ZrNbSb (space group No. 139) (+1% biaxial strain parallel to (100)) was studied in DFT-PBEsol, where its softest optical mode frequency at q = 0 (negative if unstable) equals 85.50 cm⁻¹.

Within DFT-HSE06, SrCaLaTaO6 (space group No. 8) is found to have a softest optical mode frequency at q = 0 (negative if unstable) of 32.00 cm⁻¹.